Calculated properties

cubic magnesium nickel oxide (Mg$_6$NiO$_8$) [Fm$\bar{3}$m], neutral Mg-site vacancy, Mg-rich limit / r2SCAN+U / energy of formation: 9.30 eV
rhombohedral rubidium yttrium sulfide (RbYS$_2$) [R$\bar{3}$m], Y self-interstitial, at the allowed chemical potentials that minimize its formation energy / r2SCAN+rVV10 with HSE06 band edges (remark: further charges may be stable) / formation energy ΔE$_f$ with the Fermi level at the center of the bandgap: 1.62 eV
orthorhombic scandium tungstate, substitutional F on the O site, Wyckoff position 8d at (0.17, 0.36, 0.2) / r2SCAN with HSE06 band edges / 300 K emission peak width (FWHM) for capture of a VBM hole by the 0 charge state: 0.84 eV
rhombohedral strontium rhodium oxide (Sr$_4$RhO$_6$) [R$\bar{3}$c], (10$\bar{1}$1) face, O-terminated, with 2 Sr beneath, from the bulk band edges / DFT-HSE06 / ionization energy: 3.36 eV
V2S3 [P-1], (010) surface, ending in VS2 over V2S2 / DFT-r2SCAN / m$_{loc}$ of the uppermost V sites: 0.99 μB
orthorhombic bismuth ruthenium oxide (Bi$_3$RuO$_7$) [C222$_1$], (111) face, O-terminated, with O, 2 Bi (out of Bi$_2$O) and O beneath, from the bulk band edges / DFT-r2SCAN / EA: 4.40 eV
tetragonal potassium uranate (K$_2$UO$_4$) [I4/mmm], substitutional Sr on the K site / r2SCAN with HSE06 band edges / (+/0) charge transition level above the VBM: 2.79 eV / (+/0) charge transition level below the CBM: 1.13 eV
tetragonal barium arsenide (Ba$_2$As) [I4/mmm], (001) face, terminated by a half-occupied layer of Ba, with As beneath / r2SCAN+rVV10 / γ$_{surf}$: 0.52 J/m^2
orthorhombic Mg-Rh-Zn compound Mg$_2$RhZn [Cmcm], (110) face, terminated by 2 Zn, with Mg beneath / DFT-r2SCAN / electron work function: 4.10 eV
orthorhombic calcium tantalum oxynitride (CaTaO$_2$N) [Pmc2$_1$], (100) face, CaO-terminated, with O beneath, from the bulk band edges / DFT-HSE06 / EA: 0.85 eV
rhombohedral barium magnesium carbonate (BaMg(CO$_3$)$_2$) [R$\bar{3}$c], H in an interstitial position / DFT-HSE06 (remark: further charges may be stable) / (+/−) charge transition level above the VBM: 3.24 eV / (+/−) charge transition level below the CBM: 3.03 eV
orthorhombic magnesium zinc sulfide (MgZn$_2$S$_3$) [Imm2], substitutional Fe on the Mg site, at the allowed chemical potentials that minimize its formation energy / r2SCAN with HSE06 band edges / defect formation energy ΔH$_D$,q (q = +1, E$_F$ = E$_V$): -1.10 eV / defect formation energy ΔH$_D$,q (q = 0, E$_F$ = E$_V$): 0.18 eV / defect formation energy ΔH$_D$,q (q = -1, E$_F$ = E$_V$): 3.42 eV
hexagonal Ti-Au-Al compound TiAuAl [P6$_3$/mmc], one aluminum and one gold atom with their lattice sites swapped, charge: 0 / DFT-r2SCAN / defect formation energy E$_{form}$ of a closely spaced antisite pair: 0.74 eV
cuprite (copper(I) oxide), substitutional Na on the Cu site paired with H in an interstitial position / DFT-HSE06 (remark: shallow levels aren't counted) / max. stable charge state: 1 e
monoclinic strontium scandium fluoride (SrSc$_2$F$_8$) [C2/m], Sc on the Sr site, at the allowed chemical potentials that minimize its formation energy / r2SCAN with HSE06 band edges (remark: further charges may be stable) / formation energy ΔE$_f$ with the Fermi level at the center of the bandgap: -1.17 eV
alpha-PbO2-type SnO2 [Pbcn], Co on Sn's site / r2SCAN with HSE06 band edges (remark: further charges may be stable) / free-to-bound emission linewidth at 300 K (electron capture in charge state +1): 0.48 eV